Computed values

Mg9ZnCd2O12 (C2/m); PBE0@PBE; calculated VBM–CBM gap: 4.73 eV
AgCuSn (I4/mmm); DFT (r2SCAN); lowest zone-center optical phonon frequency (negative if imaginary): 65.17 cm^-1
Ag2Se (P212121), Te substituting for Se, 1 in 8; BLYP+D3 (remark: doubtful: it includes the strain energy of another functional's geometry); substitution energy E_sub: 0.32 eV
theta-Al2Cu, neutral Al-site vacancy, 24-atom supercell; DFT (PBEsol); average outward movement of the atoms coordinating the defect site: -0.026 Å; maximum atomic displacement in the host lattice: 0.151 Å
diamond-cubic Ge (Fd-3m), (111) surface, 6.6 Å film, hydrogen-capped; PET-OMAD-S (machine-learned potential); surface energy γ relative to the bulk crystal and gas-phase H2: 0.273 J/m^2
MnP-type palladium monosilicide (Pnma); revPBE; electronic density of states at the Fermi level N(E_F): 0.230 states/eV per atom
ZrTiSi2 (Pmn2_1); DFT (PBE); a-axis lattice constant: 3.729 Å; cell parameter along the b axis: 6.768 Å; length of lattice vector c: 5.184 Å; volumetric mass density: 4.957 g/cc; mean nearest-neighbour (NN) spacing: 2.545 Å; shortest interatomic distance: 2.442 Å
CoRuAl2 (Fm-3m), neutral Al-on-Co antisite, 32-atom supercell; DFT (PBE); average outward movement of the atoms coordinating the defect site: 0.111 Å; maximum atomic displacement in the host lattice: 0.111 Å
TaWC (P3m1), neutral Ta-site vacancy, 27-atom supercell; DFT (PBE); average outward movement of the atoms coordinating the defect site: 0.014 Å; maximum atomic displacement in the host lattice: 0.069 Å
TiTaGeSi3 (C2), (100) facet, 6.3 Å thick layer; DFT (PBEsol); workfunction: 4.38 eV
orthorhombic SrCuO2, (001) facet, 3.9 Å thick layer; PBE+D3(BJ); conduction band minimum below the vacuum level: 3.77 eV
chalcopyrite zinc tin antimonide; revPBE+D3(BJ); calculated VBM–CBM gap: 0.00 eV; vs observed: band gap = 0.4 eV (chalcopyrite)